Within r²SCAN, the 28 In atoms in amorphous phase of In-Ga-Zn-O with 2:1:2 cation stoichiometry (defect-free quenched configuration #7) (remark: not checked against measurements; a learned potential made the glass) is found to have a standard deviation of the initial-state In 1s core-level shift across atoms of 0.27 eV, a most negative In 1s core-level binding-energy shift from the average (initial-state approximation) of -0.55 eV and a most positive initial-state In 1s chemical shift from the average binding energy of these indium atoms of 0.45 eV.

The 24 In atoms in amorphous phase of In-Ga-Zn-O with 2:3:1 cation stoichiometry (defect-free quenched configuration #3) was studied in r²SCAN (remark: not checked against measurements; a learned potential made the glass), where its standard deviation of the initial-state In 1s core-level shift across atoms equals 0.31 eV, its most negative In 1s core-level binding-energy shift from the average (initial-state approximation) equals -0.53 eV and its most positive initial-state In 1s chemical shift from the average binding energy of these indium atoms equals 0.67 eV.